With HSE06 hybrid DFT, we obtain for barium magnesium zinc antimonide (Ba3Mg5ZnSb6) (P31m, No. 157) (remark: doubtful: it includes the strain energy of another functional's geometry) a formation energy per atom of -0.87 eV/atom.
Calculations on Bi2Te2Se (P21/m, No. 11) with MACE-MPA-0+D3(BJ) (machine-learned potential) yield a formation energy per atom of -0.25 eV/atom. When Bi2Te2Se (R-3m) is measured, the formation enthalpy is -0.232 eV/atom.
Calculations on Ti8C6SbAs (P2/m, No. 10) with SCAN+rVV10 yield a formation energy per atom of -0.95 eV/atom.
With vdW-DF-cx, we obtain for the Pt-In compound Pt5In (C2/m, No. 12) (remark: doubtful: it includes the strain energy of another functional's geometry) a formation energy per atom of -0.22 eV/atom.